DFT results

r2SCAN+U gives NaMgNiAtO$_6$ [P312] a splitting between the top valence band and the next same-spin band of 0.00 eV.